Calculated properties

With r2SCAN, we obtain for Cs2MgIBr3 in Immm a mean distance from I to its nearest neighbour of 2.895 Å.
Calculations on Fr₂Li₃I₄Br in C2/m with r2SCAN yield a mean distance from I to its nearest neighbour of 2.758 Å and a mean distance from Br to its nearest neighbour of 2.517 Å.
With r2SCAN, we obtain for Tl2H2IBr3 in Fmm2 a mean distance from I to its nearest neighbour of 2.051 Å.
Calculations on SrAgI₅Br in P1 with PBEsol yield a mean distance from I to its nearest neighbour of 2.770 Å.
With r2SCAN, we obtain for Cs₂SI₂Cl₂Br₂ in Fmmm a mean distance from I to its nearest neighbour of 2.812 Å.
Calculations on BaAgI₂Br in C2 with r2SCAN yield a mean distance from I to its nearest neighbour of 2.857 Å and a mean distance from Br to its nearest neighbour of 2.706 Å.
Calculations on RbTaSI4 in C2 with PBEsol yield a mean distance from I to its nearest neighbour of 2.767 Å.